Compound; Case; Functional; Remark; Result
near-interfacial V_O defect containing 2 added H atoms, a-SiO2 on a-InGaZnO4; 5.6 Å into the a-SiO2 from interface 2; TASK; "one site in one model; a metastable level in HSE06; the passivant doesn't stay bonded at the defect; includes a wider rearrangement of the stack; an unsure charge correction; its depth differs with its charge; the same calculation in HSE06 missed its lab check"; trap energy E_T − E_V for the +4/+2 transition, with respect to the a-InGaZnO4 valence band 2.12 eV
interstitial O near the interface of amorphous Al2O3 on amorphous InGaZnO4; 5.0 Å into the amorphous Al2O3 from interface 2, bonded to 1 O at charge +2, bonded to 3 Al at charge -2; TASK; "one site in one model; a metastable level in HSE06; not converged with the cell's size; its depth differs with its charge; the same calculation in HSE06 missed its lab check"; "trap energy E_T − E_V for the 0/-1 transition, with respect to the a-InGaZnO4 valence band 1.02 eV; trap energy E_T − E_V for the -1/-2 transition, with respect to the a-InGaZnO4 valence band 1.00 eV"